{"compound": "Zn2GeSiN4", "space_group": "Pc, #7", "method": "PET-MAD-S 1.6 (machine-learned potential)", "ΔHf [eV per atom]": -0.7}